{"compound": "Ba2PdGe", "system": "(11-20) film, about 9 Å thick (on the ordered crystal's own axes), with Ni for the outermost Pd", "method": "GAM", "work function Φ [eV]": 2.6}
{"compound": "FePd2Cu", "system": "(100) film, about 8 Å thick ({110} on the underlying tetragonal axes), with Ag for the outermost Cu", "method": "DFT (PBEsol)", "work function Φ [eV]": 4.8}
{"compound": "Mg2CuNiGe2", "system": "(010)-oriented film, ~12 Å slab cut parallel to {001} of the tetragonal parent structure, with Zn occupying the outermost Mg sites", "method": "DFT-LDA", "work function Φ [eV]": 4.4}
{"compound": "Sc2PdSi2", "space_group": "P4/mbm", "system": "(100) surface, 6.3 Å film", "method": "r2SCAN meta-GGA", "work function Φ [eV]": 3.7}
{"compound": "YHf2Zr3N6", "space_group": "C2/m", "system": "(100) surface, 20.6 Å film", "method": "HSE06 hybrid DFT", "work function Φ [eV]": 2.1}
{"compound": "LaPd7As2", "space_group": "I4/mmm", "system": "(100) surface, 4.1 Å film", "method": "HSE06 hybrid DFT", "work function Φ [eV]": 3.9}
{"compound": "rhombohedral SrZn3", "space_group": "#166", "system": "(11-20) surface, 6.5 Å slab", "method": "DFT (PBEsol)", "work function Φ [eV]": 3.6}
{"compound": "Sr3In4Al2", "space_group": "C2/m", "system": "(010) surface, 9.7 Å film", "method": "DFT (PBEsol)", "work function Φ [eV]": 3.7}
{"compound": "tetragonal Fe6PtPdNi2", "space_group": "#99", "system": "(110) surface, 5.6 Å slab", "method": "r2SCAN meta-GGA", "work function Φ [eV]": 4.6}
{"compound": "tetragonal SrIrSi", "space_group": "#129", "system": "(100) surface, 6.1 Å slab", "method": "DFT (PBEsol)", "work function Φ [eV]": 3.1}
{"compound": "Ti3MoC3", "space_group": "Cmcm", "system": "(001) surface, 4.3 Å film", "method": "r²SCAN+SOC", "work function Φ [eV]": 3.8}
{"compound": "Pd2Au5Ag2", "system": "(001)-oriented film, ~8 Å thick, indexed on the ordered crystal's axes, outermost Au replaced by Zn", "method": "HSE06 hybrid DFT", "work function Φ [eV]": 3.9}
{"compound": "hexagonal Ni2PTe2", "space_group": "#194", "system": "two-dimensional crystal, 3-layer stack", "method": "DFT-LDA", "remark": "doubtful", "work function Φ [eV]": 4.6}
{"compound": "tetragonal MgLaY", "space_group": "#107", "system": "(100) surface, 5.6 Å slab", "method": "r2SCAN meta-GGA", "work function Φ [eV]": 2.9}
{"compound": "L12 Pd3Sn", "space_group": "#221", "system": "(311) surface, 3.6 Å slab", "method": "DFT (PBEsol)", "work function Φ [eV]": 4.8}
{"compound": "orthorhombic ZrMoGe", "space_group": "#62", "system": "(010) surface, 7.1 Å slab", "method": "r²SCAN+SOC", "work function Φ [eV]": 3.9}
{"compound": "trigonal RuNi", "space_group": "#156", "system": "(11-20) surface, 7.9 Å slab", "method": "r²SCAN+rVV10", "work function Φ [eV]": 4.6}
{"compound": "NbNiGe", "space_group": "I4/mmm", "system": "(001) surface, 12.9 Å film", "method": "DFT (PBEsol)", "work function Φ [eV]": 3.5}
{"compound": "tetragonal ZrCoGe", "space_group": "#129", "system": "(100) surface, 13.3 Å slab", "method": "vdW-DF2", "work function Φ [eV]": 4.1}
{"compound": "tetragonal HfMn2P2", "space_group": "#139", "system": "(100) surface, 3.8 Å slab", "method": "r2SCAN meta-GGA", "work function Φ [eV]": 4.4}
{"compound": "hexagonal Ru3Ni", "space_group": "#187", "system": "(11-20) surface, 8.0 Å slab", "method": "HSE06 hybrid DFT", "work function Φ [eV]": 4.4}
{"compound": "TiCu4", "space_group": "Pnma", "system": "(001) surface, 12.8 Å film", "method": "DFT (PBEsol)", "work function Φ [eV]": 4.9}
{"compound": "VIr8", "system": "(110)-oriented film, thickness ≈ 11 Å, indexed as {100} in the underlying cubic cell, Rh substituted for the outermost Ir", "method": "DFT-LDA", "work function Φ [eV]": 5.2}
{"compound": "Co2AgAl4", "space_group": "R3m", "system": "(11-20) surface, 7.0 Å film", "method": "DFT (PBEsol)", "work function Φ [eV]": 4.3}